Computed values

freestanding Hf0.5Zr0.5O2 membrane with (-111) faces and 6 cation layers, derived from the monoclinic P21/c polymorph, Hf and Zr in alternate planes, bare, doped with 1 Si for Hf per 44 Å² cell, dopants in the middle layers
functional: r2SCAN on r2SCAN+rVV10 geometries
remark: not checked against measurements
Si incorporation energy with uptake of α-cristobalite SiO2 and release of monoclinic HfO2: 2.152 eV per Si
doping-induced change in vacuum-level offset (absolute value): 0.44 eV

freestanding HfO2 membrane with (-111) faces and 6 cation layers, derived from the monoclinic P21/c polymorph, bare, doped with 1 Si for Hf per 44 Å² cell, dopants in the outermost cation layer
functional: one-shot HSE06 on r2SCAN+rVV10 orbitals and geometries
remark: not checked against measurements
Si incorporation energy with uptake of α-cristobalite SiO2 and release of monoclinic HfO2: 1.114 eV per Si

a free-standing (-111) film of 6 cation layers cut from monoclinic (P21/c) ZrO2, bare, doped with 1 Si for Zr per 44 Å² cell, dopants in the middle layers
functional: r2SCAN on r2SCAN+rVV10 geometries
remark: not checked against measurements
Si incorporation energy with uptake of α-cristobalite SiO2 and release of monoclinic ZrO2: 2.124 eV per Si
doping-induced change in vacuum-level offset (absolute value): 0.45 eV